optB88-vdW//rev-vdW-DF2 run on reaction Al(CH3)2Cl* → Al(CH3)2* + Cl* on Al-terminated θ-CuAl2(001) precovered with 2.2 dmap per nm², 1.83 nm² cell, dmap: 1-dimethylamino-2-propoxide (remark: the same calculation in rev-vdW-DF2 missed its lab check on clean surfaces' barriers; the surface itself rearranges; getting through the layer probably has a higher barrier) finished: activation energy from the adsorbed reactant = 0.35 eV, apparent activation energy relative to the gas-phase reactant = -1.14 eV
r2SCAN run on amorphous-phase Ga2O3, Ga atom (bonded to 4 O; to 5 O without the defect; 2.46 Å from the defect) at an O vacancy (charge +2; the missing O was bonded to 3 Ga; nearest metals Ga at 1.8 Å, Ga at 2.5 Å, Ga at 2.5 Å, Ga at 2.5 Å and Ga at 3.1 Å) (remark: not checked against measurements; a learned potential made the glass; includes a lasting rearrangement of the glass; without the cell's charged background, about 0.2 eV higher per unit of positive charge; with the core hole its sign may differ) finished: initial-state Ga 1s core-level binding energy shift relative to the Ga average in the defect-free film = 0.30 eV, initial-state Ga 1s core-level binding energy shift relative to the same atom in the defect-free structure = 0.53 eV
PBE0-D3(BJ)/SMD//B3LYP-D4 run on In-O hydrolysis step in acidic wet etching of In2O3 (modeled by the In(OH)2(H2O)-OIn(OH)2(H2O) cluster) with aqueous H3O⁺, 3 extra explicit H2O, [etchant] = 1 M, hydrolysis pathway (remark: this method missed its lab check; the metal has fewer neighbors than in many solids, so may react far more easily than its film; the metal may hold too few waters; ωB97M-V's barriers on metals are below measured ones; forms with a further bridge, which can be much lower, were left out) finished: Gibbs energy of activation at 25 °C taken as the largest increase from the reactants or any preceding minimum = 46.9 kJ mol⁻¹, log10 k (Eyring, per bond, k in s⁻¹, 25 °C, 1 M etchant) = 4.6
r²SCAN with half a core hole run on amorphous InGaZnO4 with a low mass density of 4.75 g cm⁻³, O atom (neighbours Ga at 1.90 Å (which has 4 O), In at 2.02 Å (4 O), In at 2.07 Å (5 O)), no defects, quench #8, broadening = 1 eV, energy calibrated to expt. ZnO peak (remark: such values missed their lab check; a learned potential made the glass) finished: O K-edge absorption onset at a cross section of 0.25 Mb = 531.85 eV, centroid energy of the O K-edge absorption spectrum between 528 and 548 eV = 539.01 eV, energy of the 1st of 4 peaks in the oxygen K-edge X-ray absorption spectrum = 533.7 eV, O K-edge XAS peak position (peak 2 of 4) = 537.5 eV, energy of the 3rd of 4 absorption maxima at the oxygen K edge = 541.8 eV, O K-edge XANES peak energy (peak 4 of 4) = 544.4 eV
r2SCAN run on amorphous Ga-Zn mixed oxide with a molar Ga-to-Zn ratio of 2:1, O atom (bonded to 2 Ga and 2 Zn at 1.88 to 2.26 Å), pristine structure from quench run 4 (remark: such values missed their lab check; a learned potential made the glass) finished: ¹⁷O quadrupolar coupling constant C_Q = 1.93 MHz, quadrupolar asymmetry = 0.16
PW6B95-D3(BJ)//ωB97X-D3(BJ) run on Pt(CH3)I(CO)2 + HI → PtI2(CO)2 + CH4 (gas-phase protonolysis) (remark: the same calculation in ωB97M-V missed its lab check on transition metals' reaction enthalpies) finished: Δ_rH(298 K) = -128.9 kJ mol⁻¹
TASK run on interstitial H near the interface of SiO2 on relaxed Si0.5Ge0.5(001), 8.6 Å into the Si0.5Ge0.5 from interface 1, bonded to 2 Si at charge +1, bonded to 1 Si at charge -1 (remark: one site in one model; the same calculation in HSE06 missed its lab check) finished: Hubbard U of the defect level, U_eff, with q = 0 as the middle charge state = -0.44 eV
rev-vdW-DF2//r²SCAN+rVV10 run on β-ZrF4(100) with one added ZrF4 unit, reaction Zr(CF3COO)2* + 2 F* → ZrF2(CF3COO)2(g) at the added Zr atom (originally bonded to 6 F), lateral cell area of 1.54 nm² (remark: not checked against measurements) finished: energy cost of releasing the etch product from the surface into the gas phase = 2.52 eV
r2SCAN run on F segregated to the coincidence interface between Cu(111) and C-terminated 3C-SiC(-1-1-1), preferred site, area per solute 0.72 nm², surface cell ratio 13:9, relative rotation 13.9°, residual SiC strain -1.4% / -1.4% (remark: an idealized interface, with no sites tried inside the SiC) finished: solute-to-nearest-Cu distance for the F solute = 2.09 Å, Bader charge of solute F = -0.75 e, V_Voronoi of the F solute = 11.6 Å^3
r²SCAN+rVV10//rev-vdW-DF2 run on Zr(cyclo[CCHCHCHCH])Cl3 adsorbed on Si-terminated ZrSi2(021) (axes c < a < b) (remark: the same calculation in rev-vdW-DF2 missed its lab check) finished: formation energy relative to Zr(s), CH4(g), HCl(g) and H2(g) = -0.52 eV
r²SCAN on r²SCAN+rVV10 geometries run on a free-standing (001) film of 6 cation layers cut from polar orthorhombic (Pca21) Hf0.5Zr0.5O2, polar axis c, Hf and Zr in alternate planes, with 1 HCl taken up on each face per 26 Å² cell, faces named by its polarization as cut (remark: not checked against measurements; the film left that phase as it relaxed, and what it became depends on the search; rough, as the bare film leaves this phase) finished: ΔE_ads per HCl vs. the bare slab (exothermic if negative) = -1.909 eV
LDA run on RP-type layered perovskite Ca5Ti4O13, sp. gr. Cmc21, zero external stress, indexed on the ideal Ruddlesden-Popper cell, b ≥ a (remark: not checked against measurements; the cell is polar, so this may be a frozen ferroelectric's response) finished: ionic dipole moment per unit volume from formal charges = 7.0 μC/cm²
r2SCAN run on interstitial H in amorphous In-Hf-Zn oxide (In:Hf:Zn = 3:1:2), charge +1, as a hydroxyl whose O is bonded to Zn at 1.99 Å, Zn at 2.10 Å, In at 2.28 Å, with the next O 1.95 Å from H (remark: a learned potential made the glass; this method's wavenumbers just missed their lab check) finished: harmonic vibrational frequency of the O-H stretch = 3548 1/cm, O–H distance = 0.976 Å, Bader charge of H = 0.59 e
PBE0-D3(BJ)//ωB97X-D3(BJ) run on gas-phase dissociation ZrCl3(hfac) → ZrCl2(hfac) + Cl, hfac: hexafluoroacetylacetonato (remark: not checked against measurements) finished: D_0 = 3.55 eV
ωB97M-V/SMD//B3LYP-D4 run on NH3-mediated hydrolytic Ge–Ge scission of Ge(OH)3-GeH3, a cluster model for germanium, in water, associative pathway, 3 additional explicit waters, etchant concentration 1 mol/L (remark: this method missed its lab check; ωB97M-V's barriers for Ge and SiGe are far above those from measured etch rates) finished: Gibbs energy of activation at 25 °C taken as the largest increase from the reactants or any preceding minimum = 112.0 kJ mol⁻¹, log10 k (Eyring, per bond, k in s⁻¹, 25 °C, 1 M etchant) = -6.8, common logarithm of the per-bond second-order rate constant k_2 in L mol⁻¹ s⁻¹ (Eyring theory, 25 °C, infinite dilution) = -6.8
LDA on r²SCAN+rVV10 geometries run on zero-bias MIM junction of FE ZrO2(001) (Pca2_1) with Mo(110) on both sides, 8 cation planes thick, bcc Mo strained to fit the film, abrupt single-domain model, polarization counted from cubic fluorite, with 1/2 N added for each outermost cation at its top interface, polarized away from the top interface (remark: not checked against measurements; includes any change in the interface's reconstruction) finished: uncorrected N incorporation energy at the stoichiometric interface, referenced to N2 at 0 K = -2.35 eV per N added
ωB97X-D3(BJ) run on intermediate of the gas-phase oxidative addition Rh(MeCp) + PH3 → RhH(MeCp)(PH2), triplet state, old and new bonds both present finished: interatomic distance R(P-H) for the bond cleaved during the reaction = 1.64 Å, P-H Mayer bond order (bond broken by the reaction) = 0.58, Rh–P distance (bond formed in the reaction) = 2.26 Å, Mayer bond order of the Rh–P bond formed in the reaction = 0.80, Rh–H distance (bond formed in the reaction) = 1.69 Å, Mayer bond order of the Rh–H bond formed in the reaction = 0.41
optB88-vdW//rev-vdW-DF2 run on reaction Al(N(CH3)2)2(hfac)* → Al(N(CH3)2)(hfac)* + N(CH3)2* on Al/Cu-terminated η2-CuAl(001) (axes b < c < a), hfac: hexafluoroacetylacetonate (remark: the same calculation in rev-vdW-DF2 missed its lab check) finished: activation energy from the adsorbed reactant = 0.60 eV, apparent activation energy relative to the gas-phase reactant = -3.51 eV
LAK on r²SCAN geometries run on amorphous In-Zn mixed oxide with a molar In-to-Zn ratio of 1:1, O atom (bonded to 1 In and 3 Zn; 3.33 Å from the defect) at interstitial H (charge -1; as a hydroxyl; nearest metals Zn at 2.4 Å, Zn at 2.5 Å, Zn at 2.6 Å, Zn at 2.8 Å and In at 3.3 Å) (remark: such values missed their lab check; a learned potential made the glass; it may ionize in a larger cell; metals trap two of the electrons, and in HSE06 such forms are almost never as stable as charge +1) finished: ¹⁷O quadrupolar coupling constant C_Q = 2.94 MHz
PBEsol + non-self-consistent spin-orbit coupling on rescaled r²SCAN geometries run on HfAl3 in No. 139, isolated [100] wire in vacuum, 0.81 nm in diameter,, D022, Al9Hf3 per repeat unit (12 atoms), T = 300 K, conduction along the nanowire axis (remark: not checked against measurements; functionals differ widely on its moments) finished: ballistic quantum conductance at ΔE_F = -0.2 eV = 3.84 G₀, ballistic quantum conductance at ΔE_F = -0.1 eV = 4.00 G₀, ballistic quantum conductance at ΔE_F = +0.1 eV = 3.41 G₀, ballistic quantum conductance at ΔE_F = +0.2 eV = 3.79 G₀
HSE06 run on N on Si's site with added H near the interface of nitrided SiO2 on 4H-SiC(11-20), distance 2.3 Å from interface 1 into 4H-SiC (remark: one site in one model; the passivant doesn't stay bonded at the defect; its depth differs with its charge) finished: integrated spin density in charge state +2 = 0.00 μ_B
HSE06 run on corundum (Al2O3), Na-on-Al substitution, charge -1, spin 1/2, about C1 symmetry, nucleus: Al with 6 O at 1.78 to 2.03 Å, 1.96 Å from the atom with the most spin (remark: the isotropic part lacks core polarization) finished: ²⁷Al Fermi contact coupling A_iso = -14.9 MHz, ²⁷Al anisotropic hyperfine constant b (A∥ = a + 2b) = 0.88 MHz
r²SCAN on HSE06 geometries run on m-HfO2, complex of a Ti-on-Hf substitution and a Ba-on-Hf substitution, charge -1, spin 1/2, about C1 symmetry, nucleus: Ti with 6 O at 1.85 to 2.18 Å, part of the defect, 2.97 Å from the atom with the most spin (remark: transition-metal guests' couplings missed their lab check; this charge is never the stable one; in a test radical the isotropic part was over 25% off the all-electron value) finished: isotropic HFCC of titanium-47 = 3.32 MHz, A_dip(⁴⁷Ti) (A∥ = A_iso + 2A_dip) = 0.31 MHz
PBEsol run on wurtzite ZnO, Cu-on-Zn substitution, charge state +1, 2 unpaired electrons (remark: its small supercell probably lowers the symmetry; from a small supercell, whose images affect the defect strongly; sensitive to a small gap between the defect's levels) finished: spring constant along the Cu–O axis for each of the 2 nearest O atoms = 5.4 eV/Å², Cu–O bond-stretching force constant k (3rd closest O atom) = 4.8 eV/Å², Cu–O stretching force constant for the 4th nearest O atom = 4.5 eV/Å²
r2SCAN run on Mn substituting for Si at the Σ9 (221)[1-10] symmetric tilt grain boundary in fluorite CoSi2, substituting on the most open Si site, one solute atom per 1.27 nm² (remark: not checked against measurements) finished: segregation energy relative to a substitutional site in bulk CoSi2 (negative = favorable segregation) = -0.44 eV
HSE06 ΔSCF run on SiO2/Si0.75Ge0.25(110) system with the in-plane lattice parameter fixed to that of Si, added O atom (bonded to 1 H at 0.97 Å and 1 Si at 1.60 Å with an angle of 120°; 4.8 Å into the amorphous SiO2 from the interface) at a Si dangling bond (backed by three O) with added OH (charge 0; 4.5 Å into the amorphous SiO2 from the interface) in a stack (remark: atoms' shifts narrowly missed their lab check; one small model of the interface) finished: ΔE_B(O 1s) referenced to the average line position inside the a-SiO2 layer without the defect = -0.38 eV
LAK on r²SCAN geometries run on amorphous In-Ga-Zn oxide (In:Ga:Zn = 5:1:6), Zn atom (bonded to 4 O; 3.74 Å from the defect) (the lower in coupling of 2 such) at interstitial H (charge -1; as a hydroxyl; nearest metals Zn at 2.5 Å, Zn at 2.6 Å, Ga at 2.7 Å, In at 2.7 Å and In at 2.8 Å) (remark: such values missed their lab check; a learned potential made the glass; it may ionize in a larger cell; metals trap two of the electrons, and in HSE06 such forms are almost never as stable as charge +1; includes a lasting rearrangement of the glass; the sign means little, as η is near 1) finished: C_Q (e²qQ/h) of ⁶⁷Zn = 25.1 MHz
LDA run on Al-V co-doped m-Hf0.5Zr0.5O2 (P21/c), 9.38 cat% Al and 9.38 cat% V, unstressed, disorder represented by a single Hf13Zr13Al3V3O64 quasirandom cell (remark: not checked against measurements) finished: relative energy (polar Pca2_1 phase = 0) = -44.3 meV per formula unit
PBEsol run on polar orthorhombic (Pca21) ZrO2 with V on 3.12% of the cation sites and N on 1.56% of the anion sites, stress-free, one quasi-random Zr31VO63N cell finished: average low-frequency dielectric constant at constant strain = 27.4, static dielectric constant along the long a axis at fixed strain = 23.3, static dielectric tensor component ε_22 at constant strain = 29.9, clamped static relative permittivity along the polar axis c = 29.2
r²SCAN+rVV10//rev-vdW-DF2 run on Al(CH3)2Cl adsorbed on Al-terminated RuAl(100) precovered with 1.9 chd per nm², 1.61 nm² cell, chd: 1,3-cyclohexadiene (remark: the same calculation in rev-vdW-DF2 missed its lab check on clean surfaces) finished: binding energy to the surface (negative if bound) = -2.04 eV
harmonic transition-state theory on r²SCAN+rVV10//rev-vdW-DF2 run on reaction AlH3(N(CH3)3)* → AlH3* + N(CH3)3* on Al/Rh-terminated RhAl(110) precovered with 15.8 Rh per nm², simulation cell of 1.01 nm² in the surface plane (remark: the same calculation in rev-vdW-DF2 missed its lab check on clean surfaces' barriers; an adsorbed state may be short-lived; it may split as it lands; only an estimate, as no saddle converged; may be too fast, as any rise to the separated fragments isn't counted) finished: log10(k_f/s⁻¹) at 200 °C = -5.7, log10(k_f/s⁻¹) at 300 °C = -2.4, log10(k_f/s⁻¹) at 400 °C = -0.1
ωB97M-V//ωB97X-D3(BJ) run on gas-phase dissociative electron attachment e⁻ + SbH(tBu)2 → SbH(tBu)⁻ + tBu (remark: not checked against measurements) finished: thermochemical threshold E_th(0 K) = 0.80 eV